Crystal; System; Method; Remark; Result
isolated neutral Ne–Tl atom pair; lowest-energy state found, with respect to the isolated atoms; scalar-relativistic ωB97M-V; not checked against measurements; "interaction energy ΔE_int at 0.25 Å 7794.9 eV; interaction energy ΔE_int at 0.3 Å 5010.9 eV; interaction energy ΔE_int at 0.35 Å 3382.8 eV; interaction energy ΔE_int at 0.4 Å 2374.5 eV; interaction energy ΔE_int at 0.45 Å 1709.5 eV; interaction energy ΔE_int at 0.5 Å 1250.9 eV"
isolated neutral Mg–Te atom pair; lowest-energy state found, with respect to the isolated atoms; scalar-relativistic r²SCAN; not checked against measurements; "interaction energy ΔE_int at 1.2 Å 46.50 eV; interaction energy ΔE_int at 1.3 Å 31.80 eV; interaction energy ΔE_int at 1.4 Å 21.87 eV; interaction energy ΔE_int at 1.5 Å 14.88 eV; interaction energy ΔE_int at 1.6 Å 9.826 eV; interaction energy ΔE_int at 1.8 Å 3.447 eV"
isolated neutral Zn–As atom pair; lowest-energy state found, with respect to the isolated atoms; scalar-relativistic Hartree-Fock; not checked against measurements; "interaction energy ΔE_int at 1.2 Å 42.43 eV; interaction energy ΔE_int at 1.3 Å 28.07 eV; interaction energy ΔE_int at 1.4 Å 18.85 eV; interaction energy ΔE_int at 1.5 Å 12.77 eV; interaction energy ΔE_int at 1.6 Å 8.705 eV; interaction energy ΔE_int at 1.8 Å 4.156 eV"
isolated neutral Zr–Os atom pair; lowest-energy state found, with respect to the isolated atoms; scalar-relativistic LDA; not checked against measurements; "interaction energy ΔE_int at 0.8 Å 619.5 eV; interaction energy ΔE_int at 0.9 Å 366.5 eV; interaction energy ΔE_int at 1 Å 217.2 eV"